DFT results

With HSE, we obtain for F substituting for Cl (2-fold site) in RbCl3 (space group R-3m) (8.33% F) (remark: doubtful) a calculated widest gap near the Fermi level of 3.119 eV.
With HISS+SOC, we obtain for monoclinic BiSb$_{3}$Se$_{6}$(100) surface (space group P2$_{1}$/m, monoclinic) (11.4 Å thick layer) a calculated smallest direct gap of 1.197 eV.
With CAM-B3LYP, we obtain for c-boron monoarsenide a calculated widest gap near the Fermi level of 4.622 eV and a calculated gap between filled and empty levels of 4.622 eV. When it is measured, the band gap is 1.81 eV (cubic).
Calculations on Mo2Mn2VCo (space group C2/m) with r2SCAN+rVV10 yield a calculated band gap of 0.00 eV.